Crystal, Space group, Case, Functional, Remark, Result
ScNbSi2, Pmn21, "+2.4% biaxial strain in the (010) plane, other dimensions held", DFT-PBEsol, without LO-TO splitting, highest Γ-point phonon frequency 394 cm-1
InBBi2, "R3m, rhombohedral", lattice fixed to that of InBSb2, r2SCAN+D3(BJ), -, electronic density of states near the Fermi level (within about 0.2 eV) 0.206 states/eV per atom; avg. Fermi velocity v_F 5.156 10⁵ m/s